Calculated properties

otherwise H-covered Si(001)-2×1 with rebonded SB steps, reaction Br* + H* → HBr(g) (recombinative desorption) at the two atoms of the upper terrace's last dimer (Si-Br and Si-H), 4.73 nm² cell by rev-vdW-DF2//r2SCAN+rVV10 (remark: r2SCAN+rVV10 missed its lab check on barriers; a structure isn't fully relaxed; no saddle was found) → E_a 2.79 eV
Br/Ge(100)-(2×1) with Br-Ge-Ge-Br dimers, etch step (*Ge)2(*GeBr)GeBr + H2O(g) + H2O(g) → (*Ge)2(*GeBr)Ge(OH) + HBr(g) + H2O(g) (H2O replacing Br, with a second H2O as the proton's relay), 1.28 nm² cell by HSE06-D3(BJ)//r2SCAN+rVV10 (remark: r2SCAN+rVV10 missed its lab check on barriers; the saddle may be that of another motion) → barrier height ΔE‡ above the adsorbed pre-reaction complex 1.15 eV, transition-state energy minus the sum of the isolated reactant energies 0.30 eV, reverse activation energy relative to the adsorbed products 0.17 eV, effective barrier (largest energy rise from an earlier to a later state along the pathway, including desorption) 1.74 eV
GaN(0001) with 3 Cl per 4 outermost Ga atoms, etch step *GaCl + *N + HF(g) + H2O(g) → *GaCl-F + *N-H + H2O(g), where F is shared with Ga and Ga (HF splitting its H-F bond over GaCl and N, with H2O as the proton's relay), at a site where one N atom starts bonded to Ga at 1.93, Ga at 1.94, Ga at 1.95, Ga at 1.98 Å, 1.05 nm² cell by ωB97M-V//r2SCAN+rVV10 (remark: not checked against measurements; a higher saddle may lie on the way; other bonds change too; the polar slab has an unscreened field; the saddle covers only a later part of the step) → barrier height measured from the adsorbed state 1.97 eV, relative energy of the transition state, with the separated reactants as zero 0.69 eV, overall activation energy with desorption included, taken as the largest climb from any state to a later one 1.97 eV
α-cristobalite SiO2(101) with 4.9 single silanols per nm², reaction O-Ta(NMe2)4* + OH → O-Ta(NMe2)3(OH)* + NMe2 (ligand's substitution by a radical; following O-H* + Ta(NMe2)5 → O-Ta(NMe2)4* + HNMe2; the grafted Ta is bonded to one O of the surface), 1.63 nm² cell by rev-vdW-DF2//r2SCAN+rVV10 (remark: not checked against measurements; a lower path may exist; an electron probably moves on adsorption; the saddle may be that of another motion; the surface has already gained unpaired spins) → ΔE‡ (from the adsorbed state) 1.04 eV, overall reaction barrier, maximum energy rise from any state to a subsequent state, including product desorption 1.08 eV
clean GaP(110) surface, etch step *GaCl2 + HCl(g) → *GaCl2-Cl + H (on 1 P), where Cl is shared with Ga (HCl splitting its H-Cl bond; once the site has reacted with 2 HCl), 1.25 nm² cell by r2SCAN+rVV10 (remark: not checked against measurements) → forward activation barrier from an intermediate state 1.29 eV, relative energy of the transition state, with the separated reactants as zero -0.26 eV, E_a,rev (from an intermediate) 1.66 eV
clean β-Si3N4(10-10) surface, etch step HF(g) → F (on 1 Si) + H (on 1 N), with the surface's N-Si parted (HF splitting its H-F bond, starting over Si and N), 1.32 nm² cell by rev-vdW-DF2//r2SCAN+rVV10 (remark: not checked against measurements) → barrier height ΔE‡ above the adsorbed pre-reaction complex 0.07 eV, transition-state energy minus the sum of the isolated reactant energies -0.53 eV, back-reaction barrier 1.95 eV
unmodified (-111) face of monoclinic-phase ZrO2, etch step *OH + *OH → *O + H2O(g) (H2O forming from OH and a neighbouring OH; once the site has reacted with 2 HCl), 1.33 nm² cell by rev-vdW-DF2//r2SCAN+rVV10 (remark: not checked against measurements; the initial surface may have a lower form) → E_a 1.45 eV, reverse activation energy from the adsorbed products 0.71 eV
4H-SiC(000-1) surface covered with H atoms, reaction NH2(g) + H* → NH3(g) (abstraction by a radical) at a surface C atom, 0.98 nm² cell by HSE06-D3(BJ)//r2SCAN+rVV10 with a CCSD(T) cluster correction (remark: r2SCAN+rVV10 missed its lab check on barriers) → intrinsic activation energy (adsorbed state to transition state) 0.30 eV, energy of the activated complex with the isolated reactants taken as zero 0.18 eV, reverse activation energy relative to the adsorbed products 0.71 eV, effective barrier with desorption included (largest climb from any state to a later one along the reaction path) 0.30 eV
Si0.5Ge0.5(100)(2×1) with two H per dimer (one on each atom), etch step (*Ge)(*Si)(*SiH)GeH + HCl(g) → (*Ge)(*Si)GeHCl + *SiH2 (HCl breaking the Ge-Si dimer bond), at the Ge that starts bonded to H at 1.54, Si at 2.40, Si at 2.46 and Ge at 2.44 Å, whose 2.46 Å bond breaks, 1.22 nm² cell by HSE06-D3(BJ)//r2SCAN+rVV10 with a ωB97M-V cluster correction (remark: r2SCAN+rVV10 missed its lab check on barriers; a lower path may exist; one random arrangement of the alloy) → barrier height ΔE‡ above the adsorbed pre-reaction complex 1.70 eV, transition-state energy minus the sum of the isolated reactant energies 1.49 eV, back-reaction barrier 2.22 eV, overall energy barrier (largest rise from any state to a later one) 1.70 eV
InGaZnO4 in non-crystalline form, reaction In-O + NH3 → In-NH2 + H-O of one molecule with one In-O bond, at one 2.13 Å bond picked as typical, with the attacked In bonded to 5 O, and the leaving O to 1 Ga, 2 Zn and 1 In at angles of 110°, 114° and 116° to the bond by rev-vdW-DF2 on r2SCAN+rVV10 geometries (remark: barely checked against measurements; a learned potential made the glass; other bonds change too; probably about 0.2 eV too low, to judge by coupled cluster on molecules; the search is unsure in glasses with a metal; includes the molecule's move from another atom, where it may react more easily) → ΔE‡ relative to the molecule's lowest minimum beside the bond 2.12 eV
beta-ZrF4 (-111), ligand transfer F* + Al(CH3)3 → CH3* + AlF(CH3)2, which hands CH3 to a top Zr atom (originally bonded to 6 F), 1.80 nm² cell by RPBE//r2SCAN+rVV10 (remark: r2SCAN+rVV10 missed its lab check on barriers; a higher saddle may lie on the way; a lower path may exist) → barrier height measured from the adsorbed state 0.61 eV, relative energy of the transition state, with the separated reactants as zero 0.75 eV, reverse activation energy from the adsorbed products 0.68 eV
hydroxylated anatase TiO2(001) surface with a terminal OH density of 4.7 nm⁻², reaction O-H* + TiCp2Me2 → O-Ti(C5H5)2Me* + CH4 (first ligand exchange), 1.28 nm² cell by r2SCAN+rVV10 (remark: this method missed its lab check on barriers) → ΔE‡ (from the adsorbed state) 0.24 eV, ΔE‡ measured from the infinitely separated reactants -0.53 eV, reverse activation energy from the adsorbed products 2.05 eV, overall reaction barrier, maximum energy rise from any state to a subsequent state, including product desorption 0.24 eV